Computed values

## BaGeSi<sub>3</sub>O<sub>9</sub> [P-6c2, No. 188]
HSE results
high-frequency relative permittivity: 2.73
optical refractive index: 1.65
birefringence: 0.019
normal-incidence reflectance below the band gap: 0.060
high-frequency polarizability α<sub>∞</sub>: 15.7 Å³ per formula unit

## Co<sub>2</sub>FeSi [Fm-3m, No. 225]
GGA-PBEsol results
current-weighted carrier mean free path ℓ (300 K): 17 nm
current polarization (j<sub>maj</sub> − j<sub>min</sub>)/(j<sub>maj</sub> + j<sub>min</sub>): 95 %

## NaHgPO<sub>4</sub> [Cmcm, No. 63]
r²SCAN results
maximum phonon wavenumber: 1121 1/cm
highest LO phonon frequency at Γ: 1121 1/cm
phonon band centre: 403 1/cm
Debye temp. (from avg. phonon frequency): 773 K
largest gap in the phonon spectrum: 281 1/cm
zero-point vibrational energy: 75.0 meV per atom

## BaAl<sub>2</sub>O(BO<sub>3</sub>)<sub>2</sub> [R32, No. 155]
r²SCAN results
remark: without LO-TO splitting
highest-frequency Γ mode without LO–TO splitting: 1293 1/cm

## Cs2PdH4 [P42/mnm], electrons
r2SCAN with spin–orbit coupling results
S (900 K, doping 1e+18 cm⁻³): -721 μV K⁻¹
S (900 K, doping 1e+19 cm⁻³): -523 μV K⁻¹
S (900 K, doping 1e+20 cm⁻³): -327 μV K⁻¹
S (900 K, doping 1e+21 cm⁻³): -146 μV K⁻¹

## L11 PtCu
r²SCAN results
ρ (I ∥ a) at room temperature: 2.9 micro-ohm cm
resistivity ρ<sub>c</sub> at room temperature: 4.8 micro-ohm cm

## Ba5Au2O8 [I4/mmm], holes
r2SCAN with spin–orbit coupling results
S (300 K, doping 1e+18 cm⁻³): 624 μV K⁻¹
S (300 K, doping 1e+19 cm⁻³): 426 μV K⁻¹
S (300 K, doping 1e+20 cm⁻³): 236 μV K⁻¹
S (300 K, doping 1e+21 cm⁻³): 89 μV K⁻¹

## Pd<sub>3</sub>Bi<sub>2</sub>S<sub>2</sub> [C2/m, No. 12]
r2SCAN with spin–orbit coupling results
remark: The undoped crystal's own electrons and holes change the coefficient by 10 μV/K or more up to 10²¹ per cm³ at 300 K, up to 10²¹ at 600 K and up to 10²¹ at 900 K, and the second set's often at heavier doping and lower temperature too. Those values, of which some even have their sign reversed, hang on the overlap, and on giving electrons and holes the same relaxation time. r2SCAN can close a real gap. HSE06 gives these bands no gap
undoped Seebeck coefficient along the best-conducting direction at room temperature: -4 μV K⁻¹
undoped Seebeck coefficient along the best-conducting direction at 600 K: -9 μV K⁻¹
undoped Seebeck coefficient along the best-conducting direction at 900 K: -14 μV K⁻¹
zero-doping Seebeck coefficient at room temperature in the second most conductive principal direction: -10 μV K⁻¹
zero-doping Seebeck coefficient at 600 K in the second most conductive principal direction: -17 μV K⁻¹
zero-doping Seebeck coefficient at 900 K in the second most conductive principal direction: -22 μV K⁻¹